DFT-HSE06 gives GaInAs2 (P3m1, trigonal) a computed smallest valence-to-conduction band gap at the same k-point of 0.194 eV. In experiments on Ga0.5In0.5As (alloy, F-43m), the band gap is 0.81 eV.

rev-vdW-DF2 predicts that a (110) thin film of gallium monophosphide (about 10 Å thick) has an ionization potential of 5.47 eV.

DFT-PBEsol gives In3PAs2 (Imm2, orthorhombic) (remark: doubtful) a shear modulus (VRH average) of 26.15 GPa, an aggregate Young's modulus Y (VRH) of 68.36 GPa, a Poisson's ratio (Voigt–Reuss–Hill average) of 0.307, an empirically estimated Vickers hardness of 3.949 GPa, a longitudinal wave speed c_L in a polycrystal of 4.197 km s⁻¹ and a transverse sound velocity v_t of the polycrystalline aggregate of 2.215 km s⁻¹.

SCAN predicts that P_i^{×} in B2PAs (P-4m2, tetragonal) (32-atom cell, from the pure elements) (remark: doubtful: it includes the strain energy of another functional's geometry) has a defect formation energy of 6.51 eV.

PBE+D3 gives Rb2ClF (P4/mmm) a volume of 31.2 Å^3/atom.

LAK gives a (100)-oriented surface of B3NP2 (Imm2, orthorhombic) (9.0 Å film) an ionization potential of 5.96 eV.

PBE+D3(BJ) gives cubic zinc(II) sulfide a computed max. energy gap near E_F of 2.141 eV and a computed energy separation between the highest filled and lowest empty states of 2.141 eV. Experiment gives it a band gap of 3.68 eV (zinc blende, direct, bulk).

DFT-PBEsol gives SrSe2 (I4/mcm, tetragonal) a computed max. energy gap near E_F of 0.449 eV and a computed energy separation between the highest filled and lowest empty states of 0.449 eV.

PET-OMat-S (machine-learned potential) gives MoHfW2Se8 (P1, triclinic) (remark: doubtful: it includes the strain energy of another functional's geometry) a formation energy from the elements of -0.67 eV/atom.

DFT-PBE gives MgTi (Pm-3m, cubic) an average DOS within approximately ±0.2 eV of the Fermi level of 0.821 states/eV per atom and an average Fermi velocity of 2.072 10⁵ m/s.

optB88-vdW predicts that a sheet of Hf2Se3Te (Cm) (2 layers) (remark: doubtful) has an average DOS within approximately ±0.2 eV of the Fermi level of 0.101 states/eV per atom.

DFT-PBE predicts that the (001) surface of B20 NiSi (P213) (9.0 Å film) has an average nearest-neighbor distance ⟨d_NN⟩ of 2.333 Å, a distance between the top and bottom atomic planes of the slab of 7.724 Å and a shortest interatomic distance of 2.281 Å.

WC predicts that a (100)-oriented surface of Y2La4O9 (C2/m, monoclinic) (13.5 Å film) has a surface energy γ of 1.56 J m⁻².

DFT (LDA) predicts that a sheet of NbSSe (P63mc) (2 layers) has an average DOS within approximately ±0.2 eV of the Fermi level of 0.904 states/eV per atom.

DFT-PBE predicts that W2NbSi6 (C2/m, monoclinic) has a lattice constant a of 12.18 Å, a unit-cell parameter b of 4.592 Å, a lattice constant c of 4.607 Å, a ρ_calc of 8.268 g cm⁻³, an average nearest-neighbor distance ⟨d_NN⟩ of 2.646 Å and an angle between the a and c axes of the conventional cell of 101.1 °.

DFT-PBEsol predicts that PtIrGeSi (P2_1/m, monoclinic) has a volume of 15.1 Å^3/atom.

PET-OMat-S+D3(BJ) (machine-learned potential) gives a (010)-oriented surface of beta-NaFeO2-type zinc germanium dinitride (9.7 Å film) a surface energy γ of 2.00 J m⁻².

DFT-PBEsol gives BaPCl (Cc, monoclinic) (remark: doubtful) a static k value of 12.1.

HSE06@PBE predicts that a freestanding sheet of plumbous oxide (Pmn2_1, orthorhombic) (4 layers) has an ionization potential of 5.41 eV.

DFT-PBEsol gives AgCo (P-6m2, hexagonal) (remark: without LO-TO splitting) a maximum zone-center phonon frequency (no LO-TO splitting) of 229 cm^-1.

DFT (LDA) predicts that Ti3NbSi4 (Pmmm, orthorhombic) has an average DOS within approximately ±0.4 eV of the Fermi level of 0.586 states/eV per atom.

PBE+D3 predicts that a freestanding sheet of Ge2S3Se has a computed max. energy gap near E_F of 0.220 eV and a computed energy separation between the highest filled and lowest empty states of 0.220 eV.

DFT-PBEsol predicts that rubidium fluorosulfite (P2_1/m, monoclinic) has a computed smallest valence-to-conduction band gap at the same k-point of 4.108 eV.

PET-OMat-S (machine-learned potential) predicts that FeMgF4 (Cmmm, orthorhombic) (remark: without LO-TO splitting) has a maximum zone-center phonon frequency (no LO-TO splitting) of 482 cm^-1.